DFT results

SnSSe, 2D sheet, +0.8% equibiaxial in-plane strain by DFT-HSE06 (remark: doubtful) → electron affinity 5.15 eV
GeBiSbTe₄, 2D sheet, -2% equibiaxial in-plane strain by r2SCAN+rVV10 (remark: doubtful) → electron affinity 4.00 eV
PbSnS₂, 2D sheet, +1.5% equibiaxial in-plane strain by WC (remark: doubtful) → electron affinity 3.52 eV
InS, sheet, +0.75% uniaxial strain in its plane, at right angles to a shortest lattice vector by TPSS → electron affinity 4.32 eV